(2×1)-reconstructed Si(100) carrying one H on every dimer atom, etch step (*Si)2(*SiH)SiH + H2O(g) + H2O(g) → (*Si)(*SiH)SiH(OH) + *SiH + H2O(g) (H2O breaking the Si-Si back bond, with a second H2O as the proton's relay), surface area of 1.18 nm² per cell / r2SCAN+rVV10 / Si-O separation at the saddle point (bond formed in the reaction): 1.72 Å / O-H separation at the saddle point (bond formed in the reaction): 1.03 Å / Si-H separation at the saddle point (bond formed in the reaction): 1.87 Å / r‡(O-H), shorter of two cleaved bonds: 1.16 Å / O–H distance at the saddle point, longer of two bonds broken by the reaction: 1.48 Å / r‡(Si-Si), bond cleaved in the reaction: 3.24 Å
β-phase Si3N4 (0001) surface functionalized with NH2 at 6.0 groups/nm² and NH at 6.0 groups/nm², etch step (*N)2(*NH)Si(SH) + H2O(g) → (*N)2Si(OH)(SH)···*NH2 (H2O adding across the Si-N back bond (to *NH)), simulation cell of 1.50 nm² / r2SCAN+rVV10 / Si-O distance at the transition state (a bond that the reaction forms): 1.93 Å / N-H distance at the transition state (a bond that the reaction forms): 1.26 Å / oxygen–hydrogen separation in the transition state for the bond that breaks: 1.19 Å / ν_imag(TS) (lower bound): 1028 1/cm
amorphous Al2O3 with 7.2 OH/nm², reaction SiMe2(tBu)(NMe2) → SiMe2(tBu)* + NMe2* (SiMe2(tBu)(NMe2) = (tert-butyl)(dimethylamino)dimethylsilane), A = 1.11 nm² per cell / r2SCAN+rVV10 (remark: one patch of a glass that a learned potential made; other bonds change too; the slab has a lower form) / d_TS(Si–O) of the bond formed in the reaction: 2.01 Å / d_TS(N–Al) of the bond formed in the reaction: 1.98 Å / Si–N separation at the saddle point for the bond that breaks: 2.52 Å / lower bound on the magnitude of the imaginary vibrational frequency at the transition state: 125 1/cm
amorphous SiO2 with 4.1 OH per nm², etch step (*O)2SiF2 + HCOOH(g) → (*O)SiF2(OCHO) + *OH (HCOOH breaking the Si-O back bond; once the site has reacted with 1 HF), at the Si that starts bonded to F at 1.57, F at 1.58, O at 1.60 and O at 1.61 Å, whose 1.61 Å bond breaks, 1.45 nm² cell / r2SCAN+rVV10 (remark: one patch of a glass that a learned potential made; one site of one small amorphous model; the surface is metastable, as it has a lower form) / Si-O distance at the transition state (a bond that the reaction forms): 1.67 Å / O-H distance at the transition state (a bond that the reaction forms): 1.00 Å / oxygen–hydrogen separation in the transition state for the bond that breaks: 1.62 Å / silicon–oxygen separation in the transition state for the bond that breaks: 2.24 Å